First-principles data

CrSi2 in I4/mmm was studied in DFT-PBE, where its calculated density equals 5.02 g cm⁻³, its energy of cohesion equals 4.78 eV per atom and its density of states at the Fermi level equals 0.09 per eV per atom. Measurements on CrSi2 (C40, P6222) find a density of 4910 kg/m³. NaLuOsH<sub>6</sub> in F-43m, #216 was studied in DFT (r2SCAN), where its calculated density equals 7.88 g cm⁻³, its energy relative to competing phases equals -106 meV per atom and its energy of cohesion equals 3.62 eV per atom. Within r2SCAN+U, Rb<sub>2</sub>MgMnF<sub>6</sub> in P4/mmm, #123 is found to have a calculated density of 4.23 g cm⁻³. Within DFT (r2SCAN), BaNi<sub>3</sub>Ge<sub>3</sub> in Pm-3n, #223 is found to have a calculated density of 6.38 g cm⁻³, an energy of cohesion of 4.21 eV per atom and a density of states at the Fermi level of 0.44 per eV per atom.